Simulation summary

Compound  Case  Functional  Remark  Result
amorphous form of InGaZnO₄  In atom (neighbours O at 2.08, 2.17, 2.35 and 2.48 Å; nearest metal Ga at 2.97 Å; 1.99 Å from the defect) with the most spin in its sphere at an O vacancy holding one H (charge 0; as H on metal; the missing O was bonded to 1 In, 1 Ga and 1 Zn; nearest metals Ga at 1.8 Å, In at 2.0 Å, Zn at 2.5 Å, Zn at 2.8 Å and Ga at 3.6 Å)  LAK on r2SCAN geometries  not checked against measurements; a learned potential made the glass; it may ionize in a larger cell; the isotropic part lacks core polarization; this form is never the stable one in HSE06  Fermi contact term for ¹¹⁵In 6016 MHz; smallest-magnitude principal value of the ¹¹⁵In hyperfine tensor 5927 MHz; intermediate-magnitude principal value of the ¹¹⁵In hyperfine tensor 5931 MHz; A_max(¹¹⁵In) (hyperfine principal value of largest magnitude) 6191 MHz
gaseous GeH(NH2)2  name: diamidohydridogermanium  ωB97X-D3(BJ)  -  Hirshfeld atomic charge of Ge 0.28 e; Hirshfeld charge of the lone H atom attached to the central Ge atom -0.06 e; Hirshfeld q(NH2) per ligand -0.11 e; Hirshfeld spin density on Ge 0.63; Hirshfeld spin population of the monatomic H ligand on the central Ge 0.10; lowest Hirshfeld spin population (Nα − Nβ) of one amido ligand 0.12